Computed values

* Zr₅In₂Sn (No. 140), Pb substitutional on In, 1 in 8: r2SCAN+rVV10 electronic density of states near the Fermi level (within about 0.4 eV) 1.024 states/eV per atom
* LaCoNiAs2 (Cmme), Ga substituting for As (4-fold site), 1 in 12: r2SCAN electronic density of states near the Fermi level (within about 0.4 eV) 0.649 states/eV per atom
* Ca₂NiZn₇ (No. 115): r2SCAN+rVV10 (remark: doubtful) electronic density of states near the Fermi level (within about 0.4 eV) 0.428 states/eV per atom
* In₂CAt₂ (No. 164): rev-vdW-DF2 electronic density of states near the Fermi level (within about 0.4 eV) 0.383 states/eV per atom